Computed values

AMSET without the carriers' screening of phonons (r²SCAN's bands fitted to HSE06's, with spin-orbit coupling) gives Cu2BeSiTe4 (I-4, no. 82) (temperature: 300, bands: hse06, carriers: holes, doping: 19) a mobility of holes at 300 K by AMSET of 570 cm²/(V s), a mobility of holes at 300 K by AMSET along the second-best axis of 524 cm²/(V s), a share of polar phonons in the pure crystal's scattering of holes at 300 K of 89 %, a rate at which polar phonons scatter holes in the pure crystal at 300 K of 7.0 per ps, a mobility with 10¹⁹ holes per cm³ at 300 K by AMSET of 159 cm²/(V s) and a conductivity with 10¹⁹ holes per cm³ at 300 K by AMSET of 254 S/cm.
AMSET without the carriers' screening of phonons (r²SCAN's bands fitted to HSE06's, with spin-orbit coupling) predicts that NaZn2GaTe4 (I-42m) has a mobility of holes at 300 K by AMSET of 34 cm²/(V s), a Seebeck coefficient with 10¹⁹ holes per cm³ at 300 K by AMSET of 293 μV/K, a mobility of holes at 300 K by AMSET along the second-best axis of 30 cm²/(V s), a rate at which polar phonons scatter holes in the pure crystal at 300 K of 68.0 per ps, a share of polar phonons in the pure crystal's scattering of holes at 300 K of 91 % and a conductivity with 10¹⁹ holes per cm³ at 300 K by AMSET of 39 S/cm.
AMSET in r²SCAN with spin-orbit coupling predicts that CdZn3S4 (P-43m, no. 215) (temperature: 300, carriers: holes, doping: 19) has a mobility of holes at 300 K by AMSET of 20 cm²/(V s), a Seebeck coefficient with 10¹⁹ holes per cm³ at 300 K by AMSET of 396 μV/K and a peak power factor with holes at 300 K by AMSET of 30.0 μW/(cm K²).
AMSET without the carriers' screening of phonons (r²SCAN's bands fitted to HSE06's, with spin-orbit coupling) predicts that ZnInON (Pca21, no. 29) has a mobility of holes at 300 K by AMSET of 17 cm²/(V s), a peak power factor with holes at 300 K by AMSET of 8.4 μW/(cm K²), a Seebeck coefficient with 10¹⁹ holes per cm³ at 300 K by AMSET of 436 μV/K, a peak figure of merit with holes at 300 K for an assumed lattice of 0.23, a mobility of holes at 300 K by AMSET along the second-best axis of 21 cm²/(V s) and a rate at which polar phonons scatter holes in the pure crystal at 300 K of 34.0 per ps.
AMSET without the carriers' screening of phonons (r²SCAN's bands fitted to HSE06's, with spin-orbit coupling) gives Ga4GeSb2Se (I-42m) a mobility of holes at 300 K by AMSET of 361 cm²/(V s), a peak power factor with holes at 300 K by AMSET of 19.4 μW/(cm K²), a Seebeck coefficient with 10¹⁹ holes per cm³ at 300 K by AMSET of 227 μV/K, a peak figure of merit with holes at 300 K for an assumed lattice of 0.39, a mobility of holes at 300 K by AMSET along the second-best axis of 381 cm²/(V s) and a rate at which polar phonons scatter holes in the pure crystal at 300 K of 12.1 per ps.
AMSET without the carriers' screening of phonons (r²SCAN's bands fitted to HSE06's, with spin-orbit coupling) predicts that Cd3Se2S (Cc, no. 9) has a mobility of holes at 300 K by AMSET of 24 cm²/(V s), a peak power factor with holes at 300 K by AMSET of 5.4 μW/(cm K²), a Seebeck coefficient with 10¹⁹ holes per cm³ at 300 K by AMSET of 313 μV/K, a peak figure of merit with holes at 300 K for an assumed lattice of 0.14, a mobility of holes at 300 K by AMSET along the second-best axis of 22 cm²/(V s) and a rate at which polar phonons scatter holes in the pure crystal at 300 K of 80.6 per ps.
AMSET without the carriers' screening of phonons (r²SCAN's bands fitted to HSE06's, with spin-orbit coupling) predicts that LiCuO (I4/mmm, no. 139) has a mobility of holes at 300 K by AMSET of 27 cm²/(V s), a peak power factor with holes at 300 K by AMSET of 3.4 μW/(cm K²), a Seebeck coefficient with 10¹⁹ holes per cm³ at 300 K by AMSET of 369 μV/K, a peak figure of merit with holes at 300 K for an assumed lattice of 0.10, a mobility of holes at 300 K by AMSET along the second-best axis of 31 cm²/(V s) and a rate at which polar phonons scatter holes in the pure crystal at 300 K of 27.5 per ps.
AMSET without the carriers' screening of phonons (r²SCAN's bands fitted to HSE06's, with spin-orbit coupling) gives SrAg2GeS4 (I222, no. 23) a mobility of holes at 300 K by AMSET of 31 cm²/(V s), a peak power factor with holes at 300 K by AMSET of 1.9 μW/(cm K²), a Seebeck coefficient with 10¹⁹ holes per cm³ at 300 K by AMSET of 199 μV/K, a peak figure of merit with holes at 300 K for an assumed lattice of 0.05, a mobility of holes at 300 K by AMSET along the second-best axis of 36 cm²/(V s) and a rate at which polar phonons scatter holes in the pure crystal at 300 K of 129.9 per ps.